Q: What does PBEsol ΔSCF on r2SCAN+rVV10 geometries give for a surface Al atom (bonded to 5 O, and to F of the adsorbate; 3.3 Å below the adsorbate-free surface's top heavy atom) beside reacted ClF3 (split into ClFO (with O from the slab, with no bond to the surface) and 2 × F (on Al)) on non-crystalline Al₂O₃ carrying 7.2 OH per nm² of surface (adsorbed at a surface density of 0.90 × 10¹⁴ per cm²) (remark: its lab check passed, but had no case like this; one small patch, and a learned potential made the glass; the surface is metastable, as it has a lower form; its calibration, in a metal, may not carry over; other products may be lower)?
A: The Al 2p3/2 binding energy (referenced to the vacuum level of the adsorbate-free surface, calibrated to one measured line) is 78.89 eV.

Task: estimate the r2SCAN ΔSCF on r2SCAN+rVV10 geometries result for a surface Al atom (bonded to 6 Ru and 4 Al, and to Cl of the adsorbate; level with the adsorbate-free surface's top heavy atom) beside reacted AlMeCl2 (split into CH3AlCl (on Ru) and Cl (on Al and Ru)) on pristine RuAl(110) (adsorbed at a surface density of 1.00 × 10¹⁴ per cm²) (remark: its lab check passed, but had no case like this; its calibration, in a metal, may not carry over; other products may be lower).
Answer: BE(Al 2p3/2) relative to the Fermi edge with single-line experimental calibration 72.43 eV

Task: estimate the r2SCAN ΔSCF on r2SCAN+rVV10 geometries result for a surface Al atom (bonded to 3 N, and to O of the adsorbate; 0.1 Å above the adsorbate-free surface's top heavy atom) beside reacted iPrOH (split into C3H7O (on Al) and H (on N)) on pristine AlN(101̄0) (adsorbed at a surface density of 1.08 × 10¹⁴ per cm²) (remark: its lab check passed, but had no case like this; its calibration, in a metal, may not carry over; other products may be lower).
Answer: Al 2p3/2 binding energy (referenced to the vacuum level of the adsorbate-free surface, calibrated to one measured line) 77.89 eV

Task: estimate the r2SCAN ΔSCF on r2SCAN+rVV10 geometries result for a surface Al atom (bonded to 9 Al, and to N of the adsorbate; 0.3 Å above the adsorbate-free surface's top heavy atom) beside intact adsorbed aniline on uncovered (111) face of aluminum (adsorbed at a surface density of 0.91 × 10¹⁴ per cm²) (remark: its lab check passed, but had no case like this).
Answer: BE(Al 2p3/2) relative to the Fermi edge with single-line experimental calibration 73.07 eV, aluminum 2p3/2 core-electron binding energy shift (ΔCEBE) from the same level in the substrate 0.42 eV, initial-state part of BE(Al 2p3/2) − BE(substrate Al 2p3/2) 0.43 eV and final-state component of the Al 2p3/2 CLS (referenced to the substrate line) -0.01 eV

Task: estimate the r2SCAN ΔSCF on r2SCAN+rVV10 geometries result for a surface Al atom (bonded to 6 Ni and 4 Al, and to Br of the adsorbate; level with the adsorbate-free surface's top heavy atom) beside reacted HBr (split into Br (on Al and Ni) and H (on Ni)) on bare NiAl(110) (coverage 1.08 per nm²) (remark: its lab check passed, but had no case like this; its calibration, in a metal, may not carry over; other products may be lower).
Answer: BE(Al 2p3/2) relative to the Fermi edge with single-line experimental calibration 72.83 eV

Q: What does r2SCAN ΔSCF on r2SCAN+rVV10 geometries give for an Al atom (bonded to 2 C and Cl, and to O of the surface) of intact adsorbed AlMe2Cl on α-SiO₂(0001) (quartz) with 9.7 geminal Si–OH groups per nm² (adsorbed at a surface density of 0.70 × 10¹⁴ per cm²) (remark: its lab check passed, but had no case like this; its calibration, in a metal, may not carry over)?
A: The Al 2p3/2 binding energy (referenced to the vacuum level of the adsorbate-free surface, calibrated to one measured line) is 78.90 eV.

Task: estimate the r2SCAN ΔSCF on r2SCAN+rVV10 geometries result for an Al atom (bonded to 3 O) of gaseous triethoxoaluminium (Al(OEt)3) (isolated, in vacuum) (remark: its lab check passed, but lacked some of these elements; its calibration, in a metal, may not carry over).
Answer: vacuum-referenced Al 2p3/2 core-level binding energy calibrated against one experimental peak 80.02 eV